First-principles data

Q: What does DD-RSH-CAM give for interstitial Si in MgZn3Se4 (space group P-43m) (an ordered alloy) (remark: a lower state may be missing; a charge may not be stable; this method missed its lab check)?
A: The transition level above valence band (+2/+1) is 2.01 eV, the transition level below conduction band (+2/+1) is 1.37 eV, the transition level above valence band (+1/0) is 2.03 eV, the transition level below conduction band (+1/0) is 1.34 eV, the transition level above valence band (0/-1) is 3.19 eV and the transition level below conduction band (0/-1) is 0.18 eV.

Q: What does PBEsol on r²SCAN geometries give for an isolated Ti atom dissolved interstitially in an amorphous Si-rich SiN:H dielectric (H atomic fraction 13%) (lowest-energy site per supercell, averaged over supercells) (remark: not checked against measurements; the glass is a bond-switching model; the guest binds to a flaw of the glass in some cells; an electronic state is unsure; inside a band)?
A: The transition level above valence band (+4/+3) is -1.04 eV.

Q: What does HSE06 give for the Re_Ga defect in zinc blende gallium phosphide (remark: spin-orbit coupling matters here, and is left out; less sure for a partly filled d or f shell)?
A: The transition level above valence band (+1/0) is 0.36 eV, the transition level below conduction band (+1/0) is 1.90 eV, the transition level above valence band (0/-1) is 1.74 eV and the transition level below conduction band (0/-1) is 0.52 eV.

Task: estimate the DD-r²SCAN result for Li on C's site in C (space group Fd-3m) (net spin 2 μB at charge +1 and 3 μB at charge 0) (remark: the spin is unsure).
Answer: transition level above valence band (+1/0) 1.12 eV and transition level below conduction band (+1/0) 4.47 eV

Q: What does r²SCAN+rVV10 on r²SCAN geometries give for a single interstitial Ni atom in a-HfAl2O5 (lowest-energy site per supercell, averaged over supercells) (remark: not checked against measurements; a learned potential made the glass)?
A: The transition level above valence band (+3/+2) is 0.38 eV, the transition level above valence band (+2/+1) is 2.53 eV, the transition level above valence band (+1/0) is 3.14 eV and the transition level above valence band (0/-1) is 3.78 eV.

Q: What does HSE06 on r²SCAN geometries give for a single Co interstitial in amorphous SiO2 containing one OH group for every six Si atoms (lowest-energy site per supercell, averaged over supercells) (remark: not checked against measurements; the glass is a bond-switching model)?
A: The transition level above valence band (+2/+1) is 3.40 eV, the transition level above valence band (+1/0) is 4.08 eV and the transition level above valence band (0/-1) is 6.00 eV.

Q: What does DD-r²SCAN give for the Mo_Al defect in alpha-alumina (space group R-3c) (total magnetic moment 3 μB for q = 0 and 2 μB for q = -1)?
A: The transition level above valence band (0/-1) is 7.86 eV and the transition level below conduction band (0/-1) is 2.29 eV.

Q: What does DD-RSH-CAM give for the Ag_Ge defect in quartz-type germanium dioxide (remark: not converged with the cell's size; less sure for a partly filled d or f shell; the host's gap may be too wide)?
A: The transition level above valence band (+3/+2) is 3.02 eV and the transition level below conduction band (+3/+2) is 5.35 eV.